Simulation summary

At the DFT-PBEsol level, CdHgS2 (space group P3m1, trigonal) shows an average volume per atom of 25 Å³/atom.

At the DFT-PBE level, Hf3CN2 (space group Fmmm) shows an average volume per atom of 12 Å³/atom.

At the WC level, Ni2AgSn (space group F-43m) shows an average volume per atom of 14 Å³/atom.

At the DFT-PBEsol level, FeMnNi5Pd (space group P4/mmm, tetragonal) (-2.25% biaxial strain parallel to (001)) shows an average volume per atom of 11 Å³/atom.